1. film of HfO2 on SiO2-covered Si(110), O atom (bonded to 2 Si at 1.62 to 1.64 Å with an angle of 140°; 3.3 Å from the defect's centre; 0.6 Å into the amorphous SiO2 from the Si/SiO2 interface at the channel's lower face) at a Si dangling bond (backed by three Si, a centre of the Pb family) (charge +1; 1.2 Å into the Si from the Si/SiO2 interface at the channel's lower face) in a stack: r2SCAN ΔSCF on HSE06 geometries (remark: atoms' shifts narrowly missed their lab check; one small model of the interface; a final state kept from drawing electrons into an empty level) core-level O 1s binding-energy shift (relative to the mean line inside the amorphous SiO2 on the channel's upper face without the defect) -0.43 eV
2. wz-Al0.75Sc0.25N with a cation-site Y concentration of 16.7%, (0001) thin film, in-plane biaxial strain +2%, one Al28Sc12Y8N48 quasirandom supercell, homogeneous ferroelectric switching along the path through the planar h-BN-like configuration: LDA (remark: not checked against measurements) switching barrier 95.1 meV per formula unit, energy of the reversed state relative to the start, with the dopants left in place 2.0 meV per formula unit
3. polar orthorhombic (space group No. 29) Hf0.5Zr0.5O2 with Al on 6.25% of cation sites, compensating V_O on 1.56% and uncompensated V_O on 1.56% of O sites, fully relaxed, single Hf15Zr15Al2O62 SQS: r2SCAN+rVV10 effective coordination number of Al 5.0, mean bond length of Al 1.900 Å, effective coordination number of Hf 6.5, mean bond length of Hf 2.128 Å, effective coordination number of Zr 6.5, mean bond length of Zr 2.135 Å
4. a single Mo adatom on Ru(0001) with Ti in a quarter of its top layer: r2SCAN+rVV10 (remark: the added element's arrangement is assumed) distance to the nearest Ru atom (at the easiest hop's saddle) 2.19 Å, height above the clean surface's outermost atom (at the easiest hop's saddle) 1.66 Å, Bader charge (at the easiest hop's saddle) 0.19 e, magnitude of its Hirshfeld spin moment (at the easiest hop's saddle) 0.00 μB
5. MeCHO adsorbed on Si(100)-(2×1), with one OH and one H on each dimer, and every OH on the same side of the row, coverage 0.85 per nm², reacted: its O on 1 Si, 1 of its C on 1 Si, inserted into a surface bond, and in the surface 1 Si-Si bond opened: RPBE-D3//r2SCAN+rVV10 (remark: not checked against measurements; other products may be lower) reactive adsorption energy from the gas (negative if exothermic) -1.31 eV
6. gas-phase dissociative electron attachment e⁻ + pyridazine → C4H3N2 (SMILES [c]1ccnnc1) + H⁻: ωB97M-V//ωB97X-D3(BJ) (remark: not checked against measurements) thermochemical threshold energy at 0 K 4.05 eV
7. a free-standing (100) film of 6 cation layers cut from brookite (Pbca) TiO2, indexed on a 9.2 × 5.4 × 5.1 Å cell, at +2% biaxial strain, bare: r2SCAN+rVV10 (remark: not checked against measurements) mean bond length in cation layer 1 (counted from the surface, mean of both faces) 1.855 Å, mean bond length in cation layer 2 (counted from the surface, mean of both faces) 1.949 Å, mean bond length in cation layer 3 (counted from the surface, mean of both faces) 1.954 Å
8. amorphous InGaZnO4 of low density (5.53 g/cm³), O atom (bonded to 2 In and 1 Zn at 1.96 to 2.04 Å), defect-free, quenched sample 1: r2SCAN (remark: such values missed their lab check; a learned potential made the glass) quadrupole coupling C_Q of ¹⁷O 4.60 MHz, field-gradient asymmetry η 0.60